DFT results

LDA run on Pb3Ru2La3 [#12] finished: DOS within ~0.2 eV of EF = 0.625 states/eV per atom
r2SCAN run on Pb2GeO4 (lead orthogermanate) [#139] finished: E_onset (α = 10 μm⁻¹) = 3.359 eV, spectral reflectance at 589 nm = 21.04 %, index of refraction at 589 nm = 2.694, k (589 nm) = 0.000, index of refraction at 193 nm = 2.662, k (193 nm) = 1.640
PBEsol run on NbMg2O3 [#164] finished: mean atomic volume = 9.6 Å³ per atom
PET-OMat-S+D3(BJ) (machine-learned potential) run on GaIn3S4 [#8], +1% equibiaxial strain in (100) finished: mean atomic volume = 25.4 Å³ per atom
rev-vdW-DF2 run on SnHfSe2Te2 [#156], at 6 GPa finished: calculated electronic band gap = 0.00 eV
LDA run on Ni5Pt2Co [#139] finished: net magnetic moment μ = 0.66 μ_B/atom
HSE06 run on Fe14AlPb [Cmmm] (remark: doubtful: the cell isn't fully relaxed) finished: ΔHf = 0.03 eV atom⁻¹
PBEsol run on Ga2MnPO8 [#65] finished: bulk modulus B0 = 211 GPa
CAM-B3LYP run on Rb3SeO4F [#140], in the K3SeO4F lattice finished: calculated smallest direct gap = 9.755 eV
HSE03 run on CeSn [P63/mmc] finished: mean atomic volume = 32.1 Å³ per atom
PBEsol run on HgCd4S4Te [#8] finished: ΔHf = -0.48 eV atom⁻¹
PET-OMAD-S (machine-learned potential) run on LaCuGa [P63/mmc] finished: bulk modulus B0 = 64 GPa
HSE06 run on PbSnRh6 [#12], Cmmm ordered phase finished: calculated electronic band gap = 0.00 eV
MACE-MPA-0 (machine-learned potential) run on YCoGa5 [P4/mmm], +2.25% biaxial strain in the (001) plane finished: elastic strain energy = 8.447 meV/atom, mean in-plane normal stress in the tension-positive convention = 3.291 GPa
r2SCAN run on IrHf2Si2 [#127] finished: DOS within ~0.2 eV of EF = 0.376 states/eV per atom
r2SCAN run on Ba2BiTaO6 [R-3], -2.4% uniaxial strain along [11-20], other dimensions held (remark: doubtful: the cells may differ in a second way, such as a distortion that only some of them made, so their differences needn't come from the stated change) finished: orientationally averaged effective hole mass (harmonic average) = 0.411 m_e
SCAN run on alpha-Pt3Nb (remark: doubtful: it includes the strain energy of another functional's geometry) finished: ΔHf = -0.82 eV atom⁻¹
PBEsol run on Mn5Si2Al [#139] finished: DOS within ~0.2 eV of EF = 1.108 states/eV per atom, spin polarization near the Fermi level = -9.24 %, maximum site-projected spin moment = 1.634 μB, spin-orbit-induced magnetic anisotropy energy (positive for an easy axis) = -0.047 meV/atom, magnetocrystalline anisotropy energy density (positive for an easy axis) = -0.681 MJ/m³, orbital moment of the most magnetic element = 0.016 μB
PBEsol run on NiPt5Fe6 [#71] finished: mean atomic volume = 13.0 Å³ per atom
HSE06 run on Si3C2Sn [#156], at 12 GPa finished: mean atomic volume = 14.0 Å³ per atom
PBEsol run on Mn5C3 [I4/mcm], on the lattice of Mn5B3 (remark: doubtful: a control may not isolate what it is meant to, or may not be quite as described) finished: polycrystalline shear modulus in the Voigt-Reuss-Hill approximation = 39.24 GPa, E_VRH = 105.7 GPa, C11 = 235.7 GPa, C12 = 36.76 GPa, C13 = 182.7 GPa, C33 = 257.2 GPa
WC run on B5N4Sb [#44], in the B5N4As lattice finished: DOS within ~0.2 eV of EF = 0.103 states/eV per atom
r2SCAN run on PtMnLaGe2 [#119], -1% equibiaxial strain in (001) finished: calculated electronic band gap = 0.00 eV
r2SCAN run on Sc2FeVO6 [R3], -2.4% biaxial strain in the (0001) plane (remark: doubtful) finished: cell length c = 14.28 Å, ρ_calc = 4.586 g/cm^3, shortest bond length from O to its first coordination sphere = 1.941 Å, largest O–ligand distance in the first coordination shell = 2.177 Å, relative change in the (0001) interplanar spacing = 2.371 %